DFT results

compound, space group, system, method, remark, VBM depth below vacuum [eV], experiment
orthorhombic SnSSe, Imma, "(110)-oriented surface, 5.3 Å thick film", HSE06@PBE, -, 6.3, -
rhombohedral CrSiTe3, R-3, "two-dimensional crystal, 3 layers thick", r²SCAN+rVV10, -, 5.3, -
cubic PtZrGe, F-43m, "(110)-oriented surface, 4.3 Å thick film", PBEsol, -, 4.1, -
rhombohedral WMo3S4Se4, R3m, "two-dimensional crystal, number of layers: 1", PBE+D3(BJ), doubtful, 5.2, -
orthorhombic AuBiO3, Ama2, "(010)-oriented surface, 6.6 Å thick film", PBEsol, -, 5.5, -
In2PSb, R3m, "(11-20) surface, 8.9 Å film", PBEsol, -, 4.9, -
SnSb2Te4, -, two-dimensional crystal, HSE06@PBE, -, 5.0, -
galena (PbS), Fm-3m, "(001) surface, 17.7 Å film", PBEsol, -, 4.4, PbS (Fm-3m): ionisation energy 5 eV (photoemission threshold)
rhombohedral ordered ZnS0.5Se0.5, R3m, "(11-20)-oriented surface, 7.9 Å thick film", PBE, -, 5.9, -
rhombohedral In2O3, -, "(0001)-oriented surface, 7.3 Å thick film", TPSS, -, 6.4, In2O3 (Ia-3): ionisation energy 8.15 eV
Al2GaSb3, -, "slab model of the (11-20) surface, ≈9-Å-thick layer, film plane {110} in the underlying cubic frame, outermost Sb exchanged for As", PBE, -, 4.9, -
ordered BiCl1.5I1.5, -, two-dimensional crystal, revPBE+D3(BJ), doubtful, 6.7, -
Y2Sc3N5, Immm, "(010) surface, 7.0 Å film", PBEsol, -, 3.3, -
rhombohedral HgZnSeTe, R3m, "(11-20)-oriented surface, 8.6 Å thick film", HSE06, -, 5.7, -
monoclinic ZrO2, P2_1/c, "(010)-oriented surface, 5.2 Å thick film", PBE, -, 3.8, -
Na2HF, P4/mmm, "(110) surface, 9.4 Å film", PBEsol+D3(BJ), -, 4.4, -
monoclinic Ag2CO3, P2_1/m, "(001)-oriented surface, 4.9 Å thick film", HSE06@PBE, -, 6.9, -
In2S3, -, sheet, HSE06, -, 7.5, -
InTe, -, sheet, r2SCAN, -, 5.3, -
orthorhombic AlGaTlP3, Imm2, "(010)-oriented surface, 6.0 Å thick film", LDA, -, 5.3, -
trigonal ordered Hg0.5Zn0.5O, P3m1, "(11-20)-oriented surface, 10.0 Å thick film", PBEsol, -, 6.2, -
Al6C3SeS2, P31m, "(10-10) surface, 15.5 Å film", PBEsol, -, 4.7, -
monoclinic AlSe, C2/m, "two-dimensional crystal, 3 layers thick", LDA, -, 5.1, -
tetragonal WSrO4, -, "(001)-oriented surface, 11.8 Å thick film", PBEsol, -, 7.2, -